| Crystal | Space group | Method | Electronic density of states near the Fermi level (within about 0.2 eV) [states/eV per atom] | avg. Fermi velocity vF [10⁵ m/s] |
|---|---|---|---|---|
| W2IrAg | Pmm2 | revTPSS | 0.648 | 4.030 |
| Ni2NCl | P-4m2, no. 115 | GGA-PBE | 0.511 | 1.418 |